Q: What does r2SCAN+D3(BJ) give for Al$_{5}$Ga$_{3}$N$_{7}$Sb [No. 156]?
A: The near-Fermi-level density of states (DOS, window half-width ≈ 0.4 eV) is 0.067 states/eV per atom.

Q: What does BEEF-vdW give for CoNiAl [I4mm]?
A: The near-Fermi-level density of states (DOS, window half-width ≈ 0.2 eV) is 1.386 states/eV per atom, the average Fermi velocity is 1.877 10⁵ m/s, the DOS spin polarization near E$_{F}$ is -65.93 %, the largest single-site spin moment (m$_{max}$) is 1.083 μB, the MAE (positive for easy axis) is -0.159 meV/atom and the magnetocrystalline anisotropy energy per unit volume (positive values favor an easy axis) is -2.166 MJ/m³.